First-principles data

We ran DD-RSH-CAM on AgBaErS₃ [C2/m] (remark: 4f levels left out) and found that its calculated DD-RSH-CAM direct–fundamental gap difference E_g,dir − E_g is 0.06 eV.
We ran DD-RSH-CAM with spin-orbit coupling on Ga2Te5 [I4/m] and found that its calculated DD-RSH-CAM direct–fundamental gap difference E_g,dir − E_g is 0.04 eV.
We ran DD-RSH-CAM with spin-orbit coupling on MgZnSe2 [Pmn21] and found that its calculated DD-RSH-CAM direct–fundamental gap difference E_g,dir − E_g is 0.00 eV.
When Cd₂Cl₂P [P2₁/c] is calculated with DD-RSH-CAM with spin-orbit coupling, the calculated DD-RSH-CAM direct–fundamental gap difference E_g,dir − E_g is 0.08 eV.
When KSnO2 [P-1] is calculated with DD-RSH-CAM with spin-orbit coupling, the calculated DD-RSH-CAM direct–fundamental gap difference E_g,dir − E_g is 0.07 eV.
When AgAlCd₂Se₄ [I4̄2m] is calculated with DD-RSH-CAM with spin-orbit coupling, the calculated DD-RSH-CAM direct–fundamental gap difference E_g,dir − E_g is 0.00 eV.
We ran DD-RSH-CAM with spin-orbit coupling on Cd₂Te₃Zn [Cc] and found that its calculated DD-RSH-CAM direct–fundamental gap difference E_g,dir − E_g is 0.00 eV.
We ran DD-RSH-CAM with spin-orbit coupling on AlHg₂LiSe₄ [I4̄] and found that its calculated DD-RSH-CAM direct–fundamental gap difference E_g,dir − E_g is 0.00 eV.
When AgCdInMgTe₄ [I4̄] is calculated with DD-RSH-CAM with spin-orbit coupling, the calculated DD-RSH-CAM direct–fundamental gap difference E_g,dir − E_g is 0.00 eV.
When Cs3GeSe3 [C2/c] is calculated with DD-RSH-CAM with spin-orbit coupling, the calculated DD-RSH-CAM direct–fundamental gap difference E_g,dir − E_g is 0.02 eV.
We ran DD-RSH-CAM with spin-orbit coupling on ordered Ga₁.₅Al₀.₅O₃ [R3̄] and found that its calculated DD-RSH-CAM direct–fundamental gap difference E_g,dir − E_g is 0.12 eV.
When LaSbS3 [P21/c] is calculated with DD-RSH-CAM with spin-orbit coupling, the calculated DD-RSH-CAM direct–fundamental gap difference E_g,dir − E_g is 0.25 eV.
When Al17O21N3 [P1] is calculated with DD-RSH-CAM, the calculated DD-RSH-CAM direct–fundamental gap difference E_g,dir − E_g is 0.02 eV.
We ran DD-RSH-CAM on TlNdTe2 [R-3m] (remark: 4f levels left out) and found that its calculated DD-RSH-CAM direct–fundamental gap difference E_g,dir − E_g is 0.86 eV.
When As₄CdGe₂Mg [I4̄] is calculated with DD-RSH-CAM with spin-orbit coupling, the calculated DD-RSH-CAM direct–fundamental gap difference E_g,dir − E_g is 0.00 eV.
We ran DD-RSH-CAM with spin-orbit coupling on As₁₀Si₇Sr [P1] and found that its calculated DD-RSH-CAM direct–fundamental gap difference E_g,dir − E_g is 0.23 eV.